With r2SCAN+rVV10, we obtain for tetragonal ordered K0.5Li0.5BeF3 [P4_2/n] an energy above competing phases of 28 meV/atom. With r2SCAN+rVV10, we obtain for monoclinic VSbO4 [P2_1/m] an energy above competing phases of 48 meV/atom. Calculations on LiNiRuGe [Pnma] with r²SCAN yield an energy above competing phases of 6 meV/atom and a states at Fermi level of 0.36 per eV per atom. With r²SCAN, we obtain for tetragonal LuThP2 [P4/mmm] an energy above competing phases of 44 meV/atom and a states at Fermi level of 0.32 per eV per atom. With r2SCAN+rVV10, we obtain for orthorhombic SnICl [Pnma] an energy above competing phases of -18 meV/atom. With r²SCAN, we obtain for tetragonal Li2NiP2 [I-4m2] an energy above competing phases of 105 meV/atom and a states at Fermi level of 0.34 per eV per atom. With r²SCAN, we obtain for tetragonal MgPd2Ag [P4/mmm] an energy above competing phases of 13 meV/atom and a states at Fermi level of 0.20 per eV per atom. With rev-vdW-DF2, we obtain for trigonal NH4In2I3 [P3m1] an energy above competing phases of 20 meV/atom.